Computed values

r²SCAN gives A15 Nb3Si (space group Pm-3n) (-0.75% isotropic strain within the (001) plane) a density of states within about 0.2 eV of the Fermi level of 1.216 states/eV per atom, an energy relative to the unstrained cell of 1.508 meV/atom and a mean in-plane stress, positive in tension of -2.172 GPa.